Simulation summary

Calculations on a FePt(100) slab (C2/m) (d_slab = 17.3 Å) with r2SCAN meta-GGA yield an electronic density of states near the Fermi level (within about 0.2 eV) of 0.669 states/eV per atom, a near-EF spin polarization of -56.72 % and a largest local spin magnetic moment μ_spin of 3.347 μB. With DFT-LDA, we obtain for mercury substituting for thallium in Y3Tl (R-3m) (doped at 1 in 9, biaxially strained by +0.75% in the (111) plane) (remark: doubtful: it includes the strain energy of another functional's geometry) a substitutional energy of 0.13 eV.